Simulation summary

| Formula | Space group | Theory | Static dielectric constant κ |
|---|---|---|---|
| K2Au2SnS4 | P-1 | r2SCAN and r2SCAN+rVV10 | 8.8 |
| Cs2MoO2S2 | P21/c | r2SCAN and r2SCAN+rVV10 | 6.1 |
| β-barium metaphosphate | - | r2SCAN | 7.7 |
| MgMn2S4 | P2/m | r2SCAN and HSE06 | 33.3 |